Computed values

Task: estimate the r2SCAN shifted to the HSE06 gap result for Lu4Ca3O9 [R3, no. 146].
Answer: real part of the refractive index at 589 nm with the electric field perpendicular to c 1.91 and refractive index nc at 589 nm 1.92